DFT results

| Formula | Space group | System | Theory | Remark | Result |
|---|---|---|---|---|---|
| HfO2 on (001)-oriented Si | - | Si dangling bond (backed by three Si) with added Cl (charge 0; 0.3 Å into the amorphous HfO2 from the interface; nearest its centre are Cl at 1.0 Å, Si at 1.0 Å and Si at 2.6 Å) in a stack | PBEsol on HSE06 geometries | atoms' shifts narrowly missed their lab check; one small model of the interface | defect-induced initial-state ΔE_B(Si 2p) for one atom at a distance of 1.0 Å from the defect center 0.80 eV; defect-induced initial-state ΔE_B(Si 2p) for one atom at a distance of 2.6 Å from the defect center -0.12 eV; defect-induced initial-state ΔE_B(Si 2p) for one atom at a distance of 2.8 Å from the defect center 0.06 eV; defect-induced initial-state ΔE_B(O 1s) for one atom at a distance of 3.0 Å from the defect center -0.06 eV; defect-induced initial-state ΔE_B(Si 2p) for one atom at a distance of 3.1 Å from the defect center 0.10 eV; defect-induced initial-state ΔE_B(O 1s) for one atom at a distance of 3.2 Å from the defect center -0.11 eV |
| amorphous InGaZnO4 (cooled at 270 K/ps) | - | Ga atom (bonded to 4 O at 1.84 to 1.91 Å), defect-free, quenched sample 5 | r²SCAN | such values missed their lab check; a learned potential made the glass | C_Q(⁷¹Ga) 18.0 MHz; asymmetry parameter η of the electric field gradient tensor 0.66 |
| interstitial H in amorphous In-Ga-Zn oxide (In:Ga:Zn = 3:1:1) | - | charge -1, with H bonded to In at 1.81 Å, Ga at 1.85 Å, and 2.28 Å from the nearest O | r²SCAN | a learned potential made the glass; this method's wavenumbers just missed their lab check | wavenumber of the stiffest harmonic H mode 1571 cm-1; net atomic charge of H from Bader analysis -0.43 e |
| ScNi2Si2 | I4/mmm | r2SCAN structure | r²SCAN | - | ballistic conductance per unit area across the (001) plane 0.981 ×10¹⁵ S/m²; ballistic conductance per unit area across the (100) plane 0.730 ×10¹⁵ S/m²; ballistic conductance per unit area across the (110) plane 0.689 ×10¹⁵ S/m²; ballistic conductance per unit area across the (101) plane 0.778 ×10¹⁵ S/m²; ballistic conductance per unit area across the (111) plane 0.719 ×10¹⁵ S/m² |